hydroxylated α-cristobalite SiO$_{2}$(101) with 4.9 single silanols per nm², reaction O-Hf(C5H5)(NMe2)2* + NH3 → O-Hf(C5H5)(NH2)(NMe2)* + HNMe2 (co-reactant's ligand exchange; following O-H* + HfCp(NMe2)3 → O-Hf(C5H5)(NMe2)2* + HNMe2; the grafted Hf is bonded to one O of the surface), 1.63 nm² cell | rev-vdW-DF2//r²SCAN+rVV10 (remark: r2SCAN+rVV10 missed its lab check on barriers; a higher saddle may lie on the way; a lower path may exist) | activation barrier (from the adsorbed state) 1.20 eV | transition-state energy (relative to the separated reactants) 0.51 eV